chalcopyrite CuBSe2 in I-42d, Se on B's site / DFT-HSE06 / charge-state transition level (-2/-3) referenced to the VBM 1.98 eV / charge-state transition level (-2/-3) under the CBM 0.41 eV
hexagonal BaAlBO3F2 in No. 190, V_Ba center / DFT-HSE06 (remark: further charges may be stable) / charge-state transition level (+2/+1) referenced to the VBM 0.04 eV
orthorhombic Ti4BaO9 in No. 59, Mn_Ti center, site 4e at 0.25 0.63 0.25 / r2SCAN with HSE06 band edges (remark: further charges may be stable) / charge-state transition level (+1/0) referenced to the VBM 0.91 eV
DyNbO4 in I41/a, W on Nb's site / r2SCAN with HSE06 band edges (remark: 4f levels left out) / charge-state transition level (+1/0) referenced to the VBM 4.18 eV / charge-state transition level (+1/0) under the CBM 1.27 eV / charge-state transition level (0/-1) referenced to the VBM 5.08 eV / charge-state transition level (0/-1) under the CBM 0.38 eV
monoclinic NbMg2N3 in No. 15, Nb_Mg center / r2SCAN with HSE06 band edges (remark: further charges may be stable) / charge-state transition level (+3/+2) referenced to the VBM 1.65 eV / charge-state transition level (+3/+2) under the CBM 0.66 eV
rhombohedral perovskite AlLaO3, Si_Al–Sr_La complex / PBE0 / charge-state transition level (+1/0) referenced to the VBM 0.50 eV
modified spinel Mg2SiO4, Mg_i center / r2SCAN with HSE06 band edges (remark: further charges may be stable) / charge-state transition level (+2/0) referenced to the VBM 5.30 eV / charge-state transition level (+2/0) under the CBM 1.33 eV
trigonal Pt2TlSe3 in No. 164, F_Se center / DFT-HSE06 / charge-state transition level (+1/0) referenced to the VBM 0.22 eV / charge-state transition level (+1/0) under the CBM 0.77 eV / charge-state transition level (0/-1) referenced to the VBM 0.77 eV / charge-state transition level (0/-1) under the CBM 0.22 eV
tetragonal NbLaNaKO5 in No. 129, Ti_Nb center / r2SCAN with HSE06 band edges (remark: further charges may be stable) / charge-state transition level (+1/0) referenced to the VBM 0.99 eV
tetragonal Li2KAsSe4 in No. 121, Mn_Li center / r2SCAN+rVV10 with HSE06 band edges (remark: further charges may be stable) / charge-state transition level (+1/0) referenced to the VBM 1.66 eV / charge-state transition level (+1/0) under the CBM 0.13 eV
Be2SnSiAs4 in I-4, Si vacancy / DFT-HSE06 (remark: further charges may be stable) / charge-state transition level (+1/0) referenced to the VBM 0.05 eV / charge-state transition level (+1/0) under the CBM 1.26 eV
Ge2TeSe in R3m, Te on Ge's site, site 3a at 0 0 0.17 / DD-RSH-CAM (remark: further charges may be stable) / charge-state transition level (0/-2) referenced to the VBM 0.25 eV / charge-state transition level (0/-2) under the CBM 0.11 eV
Cu2CdGeSe4 in Pmn21, Co on Cu's site / DFT-HSE06 / charge-state transition level (+1/0) referenced to the VBM 0.88 eV / charge-state transition level (+1/0) under the CBM 0.06 eV
hexagonal InYO3 in No. 185, Mn_In center / r2SCAN with HSE06 band edges (remark: further charges may be stable) / charge-state transition level (+2/+1) referenced to the VBM 0.87 eV / charge-state transition level (+2/+1) under the CBM 2.70 eV / charge-state transition level (+1/0) referenced to the VBM 1.43 eV / charge-state transition level (+1/0) under the CBM 2.14 eV / charge-state transition level (0/-1) under the CBM 0.17 eV
monoclinic BiSe2 in No. 12, V_Bi center / r2SCAN+rVV10 with HSE06 band edges (remark: further charges may be stable) / charge-state transition level (+1/-1) referenced to the VBM 0.59 eV / charge-state transition level (+1/-1) under the CBM 0.20 eV
walstromite (Ca2BaSi3O9), Co_Ca center, site 2i at 0.27 0.22 0.49 / r2SCAN with HSE06 band edges / charge-state transition level (+2/+1) referenced to the VBM 0.18 eV
cubic ordered GaSb0.75As0.25 in No. 215, As_Ga center / DD-RSH-CAM (remark: further charges may be stable) / charge-state transition level (+2/+1) referenced to the VBM 0.06 eV / charge-state transition level (+2/+1) under the CBM 0.40 eV / charge-state transition level (+1/0) referenced to the VBM 0.36 eV / charge-state transition level (+1/0) under the CBM 0.11 eV
InAl4Sb5 in Imm2, Si on Al's site, site 4d at 0 0.4 1.0 / DD-RSH-CAM (remark: further charges may be stable) / charge-state transition level (+1/-1) referenced to the VBM 1.36 eV / charge-state transition level (+1/-1) under the CBM 0.26 eV
tetragonal ZnCuAgSiTe4 in No. 82, V_Te center / DFT-HSE06 / charge-state transition level (0/-2) referenced to the VBM 0.84 eV / charge-state transition level (0/-2) under the CBM 0.14 eV
zinc-blende Ge0.5Si0.5 in No. 216, La_Ge center / DD-RSH-CAM / charge-state transition level (+1/0) referenced to the VBM 0.31 eV / charge-state transition level (+1/0) under the CBM 0.70 eV / charge-state transition level (0/-1) referenced to the VBM 0.41 eV / charge-state transition level (0/-1) under the CBM 0.60 eV
rhombohedral Bi2TeS2 in No. 160, V_Bi center, site 3a at 0 0 0.21 / DFT-HSE06 / charge-state transition level (+1/-3) referenced to the VBM 0.62 eV / charge-state transition level (+1/-3) under the CBM 0.54 eV
Na8Ga2O7 in P21/c, interstitial O / r2SCAN with HSE06 band edges / charge-state transition level (+1/0) referenced to the VBM 0.68 eV
orthorhombic WYB4 in No. 55, V_B center, site 4h at 0.21 0.81 0.5 / DFT-HSE06 (remark: further charges may be stable) / charge-state transition level (+1/0) referenced to the VBM 0.15 eV / charge-state transition level (+1/0) under the CBM 0.27 eV
orthorhombic AgTlTe in No. 62, Tl_Ag center / DFT-HSE06 (remark: further charges may be stable) / charge-state transition level (+2/0) referenced to the VBM 0.25 eV / charge-state transition level (+2/0) under the CBM 0.84 eV